Calculated properties

| crystal | theory | remark | ΔH(298 K) of reaction [eV] |
|---|---|---|---|
| the reaction RuH2(PF3)4(g) → Ru(s) + 4 PF3(g) + H2(g) | ωB97M-V with measured sublimation enthalpies | this method missed its lab check | 1.90 |
| reaction 3 MoO2Cl2(g) + 4 CO(g) → Mo(s) + 2 MoOCl3(g) + 4 CO2(g) | CCSD(T) with measured sublimation enthalpies | - | -2.09 |